pristine Mo(110), Cl atom (bonded to Si, and to Mo of the surface) of intact adsorbed SiH2Cl2, coverage 0.89 per nm² | r2SCAN ΔSCF on r2SCAN+rVV10 geometries (remark: its lab check passed, but had no case like this; at best metastable, as a reacted form is lower) | Cl 2p3/2 core-electron binding energy (CEBE) from E_F on a scale anchored to one measured line 198.88 eV
clean RuAl(110), Cl atom (in Cl3Hf; bonded to Hf; Cl-Hf 2.38 Å) of reacted HfCl4 (split into Cl3Hf (on Al and Ru) and Cl (on Al and Ru)), coverage 1.00 per nm² | r2SCAN ΔSCF on r2SCAN+rVV10 geometries (remark: its lab check passed, but had no case like this; other products may be lower) | Cl 2p3/2 core-electron binding energy (CEBE) from E_F on a scale anchored to one measured line 198.61 eV
α-cristobalite SiO2(101) with 2.4 OSiMe3 and 2.4 OH per nm², Cl atom (bonded to C of the surface; accepting an H bond from O) of reacted ClF3 (split into CH3Cl (with CH3 from the slab, with no bond to the surface), CH3F (with CH3 from the slab, with no bond to the surface) and 2 × F (on Si)), coverage 0.61 per nm² | PBEsol ΔSCF on r2SCAN+rVV10 geometries (remark: its lab check passed, but had no case like this; one of several forms of this termination; other products may be lower) | Cl 2p3/2 core-level binding energy (CLBE, from the surface's pre-adsorption vacuum level, aligned to one measured peak) 204.88 eV
pristine Ir(111), Cl atom (in Cl3OW; bonded to W, and to Ir of the surface; Cl-W 2.48 Å, Cl-surface Ir 2.43 Å) of reacted WOCl4 (split into Cl3OW (on Ir) and Cl (on Ir)), coverage 0.98 per nm² | r2SCAN ΔSCF on r2SCAN+rVV10 geometries (remark: its lab check passed, but had no case like this; other products may be lower) | Cl 2p3/2 core-electron binding energy (CEBE) from E_F on a scale anchored to one measured line 198.43 eV
Ru(0001) surface with a 1/4 ML p(2×2) oxygen adlayer in hcp hollow sites, Cl atom (in ClP; bonded to P) of reacted PCl3 (split into ClP (on O and Ru) and 2 × Cl (on Ru)), coverage 0.99 per nm² | PBEsol ΔSCF on r2SCAN+rVV10 geometries (remark: its lab check passed, but had no case like this; other products may be lower) | Cl 2p3/2 core-electron binding energy (CEBE) from E_F on a scale anchored to one measured line 198.62 eV
β-Si3N4(0001) slab terminated by 6.0 NH2 and 6.0 NH per square nanometer of surface, Cl atom (in Cl4H2NSi2; bonded to Si; Cl-Si 2.05 Å; one of 3 alike) of the adsorbed product of the step N-Si(SiCl3)Cl2* + NH3 → N-Si(SiCl3)Cl(NH2)* + HCl (earlier: Si2Cl6 binds at N-H and loses Cl as HCl; SiCl3 = trichlorosilyl), coverage 0.67 per nm² | HSE06 ΔSCF on r2SCAN+rVV10 geometries (remark: its lab check passed, but had no case like this; the product may have lower forms) | Cl 2p3/2 core-level binding energy (CLBE, from the surface's pre-adsorption vacuum level, aligned to one measured peak) 204.31 eV
clean (-111) face of HfO2 in the monoclinic phase, Cl atom (bonded to B, and to Hf of the surface; one of 2 alike) of intact adsorbed BCl3, coverage 0.76 per nm² | HSE06 ΔSCF on r2SCAN+rVV10 geometries (remark: its lab check passed, but had no case like this) | Cl 2p3/2 core-level binding energy (CLBE, from the surface's pre-adsorption vacuum level, aligned to one measured peak) 204.20 eV
bare, unpassivated amorphous InGaZnO4, Cl atom (bonded to Si, and to Zn of the surface) of intact adsorbed SiH2Cl2, coverage 0.86 per nm² | PBEsol ΔSCF on r2SCAN+rVV10 geometries (remark: its lab check passed, but had no case like this; one small patch, and a learned potential made the glass; at best metastable, as a reacted form is lower) | Cl 2p3/2 core-level binding energy (CLBE, from the surface's pre-adsorption vacuum level, aligned to one measured peak) 206.67 eV
clean TiN(100), Cl atom (bonded to Zr, and to Ti of the surface; one of 4 alike) of intact adsorbed ZrCl4, coverage 0.86 per nm² | PBEsol ΔSCF on r2SCAN+rVV10 geometries (remark: its lab check passed, but had no case like this) | Cl 2p3/2 core-electron binding energy (CEBE) from E_F on a scale anchored to one measured line 199.38 eV
AlN(0001) with 75% NH2 and 25% NH3 on the top-layer Al sites, Cl atom (bonded to Hf; accepting an H bond from N; one of 4 alike) of intact adsorbed HfCl4, coverage 1.00 per nm² | r2SCAN ΔSCF on r2SCAN+rVV10 geometries (remark: its lab check passed, but had no case like this; the slab has an unscreened polarization field; the slab's own field lowers the top's lines by roughly 0.55 eV against the substrate's) | Cl 2p3/2 core-level binding energy (CLBE, from the surface's pre-adsorption vacuum level, aligned to one measured peak) 201.46 eV
hydroxylated (0001) surface of α-Al2O3 with a bridging OH density of 15.3 nm⁻², Cl atom (in Cl4Mo; bonded to Mo; one of 4 alike) of the adsorbed product of the step O-H* + MoCl5 → O-MoCl4* + HCl, coverage 0.73 per nm² | PBEsol ΔSCF on r2SCAN+rVV10 geometries (remark: its lab check passed, but had no case like this; the product may have lower forms) | Cl 2p3/2 core-level binding energy (CLBE, from the surface's pre-adsorption vacuum level, aligned to one measured peak) 202.77 eV
bare NiAl(110), Cl atom (in Cl3MoO; bonded to Mo, and to Al of the surface; Cl-Mo 2.42 Å, Cl-surface Al 2.39 Å; one of 2 alike) of reacted MoOCl4 (split into Cl3MoO (on Al and Ni) and Cl (on Al and Ni)), coverage 1.08 per nm² | RPBE ΔSCF on r2SCAN+rVV10 geometries (remark: its lab check passed, but had no case like this; other products may be lower) | Cl 2p3/2 core-electron binding energy (CEBE) from E_F on a scale anchored to one measured line 198.96 eV
clean Si(100)-p(2×2) with buckled dimers, Cl atom (in Cl2HSi; bonded to Si; one of 2 alike) of reacted SiHCl3 (split into Cl2HSi (on Si) and Cl (on Si)), coverage 0.85 per nm² | HSE06 ΔSCF on r2SCAN+rVV10 geometries (remark: its lab check passed, but had no case like this; other products may be lower) | Cl 2p3/2 core-level binding energy (CLBE, from the surface's pre-adsorption vacuum level, aligned to one measured peak) 204.77 eV
Ge(100)-(2×1), with one OH and one H on each dimer, and every OH on the same side of the row, Cl atom (in BCl2; bonded to B; one of 2 alike) of the adsorbed product of the step O-H* + BCl3 → O-BCl2* + HCl, coverage 0.78 per nm² | r2SCAN ΔSCF on r2SCAN+rVV10 geometries (remark: its lab check passed, but had no case like this; the product may have lower forms) | Cl 2p3/2 core-level binding energy (CLBE, from the surface's pre-adsorption vacuum level, aligned to one measured peak) 204.75 eV
pristine Rh(111), Cl atom (bonded to 3 Rh of the surface; one of 2 alike) of the adsorbed product of the step MoO2Cl* → MoO2* + Cl* (earlier: MoO2Cl2 dissociates at its bond to Cl), coverage 1.01 per nm² | PBEsol ΔSCF on r2SCAN+rVV10 geometries (remark: its lab check passed, but had no case like this; the product may have lower forms) | Cl 2p3/2 core-electron binding energy (CEBE) from E_F on a scale anchored to one measured line 198.68 eV
bare NiSi (010) substrate (Pnma axes, b < a, c), Cl atom (in Cl3OW; bonded to W) of reacted WOCl4 (split into Cl3OW (on Ni and Si) and Cl (on Si)), coverage 0.89 per nm² | r2SCAN ΔSCF on r2SCAN+rVV10 geometries (remark: its lab check passed, but had no case like this; the thin slab distorts; the surface is metastable, as it has a lower form; other products may be lower) | Cl 2p3/2 core-electron binding energy (CEBE) from E_F on a scale anchored to one measured line 198.45 eV
bare CoSi2(111), ending in a Si-Co-Si trilayer, Cl atom (in BCl2; bonded to B) of reacted BCl3 (split into BCl2 (on Co and Si) and Cl (on Co and Si)), coverage 0.91 per nm² | RPBE ΔSCF on r2SCAN+rVV10 geometries (remark: its lab check passed, but had no case like this; other products may be lower) | Cl 2p3/2 core-electron binding energy (CEBE) from E_F on a scale anchored to one measured line 199.02 eV
pristine W(110), Cl atom (bonded to 3 W of the surface; one of 2 alike) of the adsorbed product of the step MoCl4* → MoCl3* + Cl* (earlier: MoCl5 dissociates at its bond to Cl), coverage 0.88 per nm² | RPBE ΔSCF on r2SCAN+rVV10 geometries (remark: its lab check passed, but had no case like this; the product may have lower forms) | Cl 2p3/2 core-electron binding energy (CEBE) from E_F on a scale anchored to one measured line 199.52 eV
pristine Cu(111), Cl atom (bonded to Sb, and to Cu of the surface; one of 2 alike) of intact adsorbed SbCl3, coverage 1.14 per nm² | RPBE ΔSCF on r2SCAN+rVV10 geometries (remark: its lab check passed, but had no case like this; at best metastable, as a reacted form is lower) | Cl 2p3/2 core-electron binding energy (CEBE) from E_F on a scale anchored to one measured line 198.49 eV
clean anatase TiO2(101), Cl atom (bonded to Ti of the surface) of the adsorbed product of the step HfCl4 → HfCl3* + Cl*, coverage 0.86 per nm² | r2SCAN ΔSCF on r2SCAN+rVV10 geometries (remark: its lab check passed, but had no case like this; the product may have lower forms) | Cl 2p3/2 core-level binding energy (CLBE, from the surface's pre-adsorption vacuum level, aligned to one measured peak) 203.16 eV
clean MgO(100), Cl atom (bonded to Si; one of 3 alike) of intact adsorbed Si2Cl6, coverage 0.71 per nm² | r2SCAN ΔSCF on r2SCAN+rVV10 geometries (remark: its lab check passed, but had no case like this; a bond of the surface opens) | Cl 2p3/2 core-level binding energy (CLBE, from the surface's pre-adsorption vacuum level, aligned to one measured peak) 204.36 eV
hydroxylated w-ZnO(0001) with a bridging OH coverage of 5.6 nm⁻², Cl atom (in ClMoO2; bonded to Mo, and to Zn of the surface) of the adsorbed product of the step O-H* + MoO2Cl2 → O-MoO2Cl* + HCl, coverage 0.92 per nm² | r2SCAN ΔSCF on r2SCAN+rVV10 geometries (remark: its lab check passed, but had no case like this; the slab has an unscreened polarization field; the slab's own field lowers the top's lines by roughly 0.2 eV against the substrate's; the product may have lower forms) | Cl 2p3/2 core-level binding energy (CLBE, from the surface's pre-adsorption vacuum level, aligned to one measured peak) 201.74 eV
hydroxylated monoclinic ZrO2(-111), with 4.5 bridging OH per nm², Cl atom (in Cl2HHfO; bonded to Hf, and to Zr of the surface) of the adsorbed product of the step O-HfCl3* + H2O → O-HfCl2(OH)* + HCl (earlier: HfCl4 binds at O-H and loses Cl as HCl), coverage 0.75 per nm² | HSE06 ΔSCF on r2SCAN+rVV10 geometries (remark: its lab check passed, but had no case like this; the product may have lower forms) | Cl 2p3/2 core-level binding energy (CLBE, from the surface's pre-adsorption vacuum level, aligned to one measured peak) 203.55 eV